Calculated properties

c-silicon, tellurium–vacancy complex (Te_Si–v_Si), total spin moment of 2 μB in the 0 charge state and 1 μB in the -1 charge state; hybrid DFT (HSE06) (remark: the spin is unsure; such values missed their lab check); PL FWHM (0 K, hole capture, initial charge -1) 0.13 eV
monoclinic hafnium oxide, molybdenum at an interstitial site (Moᵢ), total spin moment of 2 μB in the +4 charge state and 1 μB in the +3 charge state; DFT (r2SCAN) (remark: the spin is unsure; an unsure charge correction; such values missed their lab check); free-to-bound emission linewidth at 0 K (electron capture in charge state +4) 0.48 eV
4H-silicon carbide (P6₃mc, No. 186), tantalum at an interstitial site (Taᵢ), total spin moment of 1 μB in the +4 charge state and 0 μB in the +3 charge state; HISS (remark: the same atoms are lower as another defect; an unsure charge correction; such values missed their lab check); free-to-bound emission linewidth at 0 K (electron capture in charge state +4) 0.34 eV
β-gallium oxide, missing gallium atom (v_Ga), Ga site in a shell of 4 O, mean radius 1.84 Å, charge states -2 and -3 with net moments of 1 μB and 0 μB respectively, the -3 state being metastable; hybrid DFT (HSE06) (remark: one charge is never the lowest (negative U); an unsure charge correction; the host also self-traps holes; such values missed their lab check); PL FWHM (0 K, hole capture, initial charge -3) 0.54 eV